First-principles data

LaFBrI in R3m, rhombohedral by r2SCAN+D3(BJ) -> frequency of the lowest Γ-point optical mode (negative values denote imaginary frequencies) 75.92 cm-1
GdGa3O6 in R3, +2.4% uniaxial strain along [0001] by DFT (PBEsol) -> frequency of the lowest Γ-point optical mode (negative values denote imaginary frequencies) 124.0 cm-1